Computed values

formula & symmetry & system & theory & result \\
\hline
SrZn2N2 & P-3m1 & - & DFT (r2SCAN) & lattice thermal conductivity along the most conductive direction at 300 K (BTE, r2SCAN) 8.93 W/mK \\
ordered Hf0.2Ti0.8N & I4/m & spin-orbit: if heavy & Eliashberg theory (on r²SCAN's linear response, with PBEsol's spin-orbit correction) & intrinsic coherence length ξ0 (r²SCAN, SOC-corrected where applicable) 35 nm; relative spread of the superconducting gap over the Fermi surface (r2SCAN, with any SOC correction) 39 %; product λ⟨ω²⟩ of EPC constant and mean square phonon frequency in r2SCAN, with any SOC correction 1233 meV² \\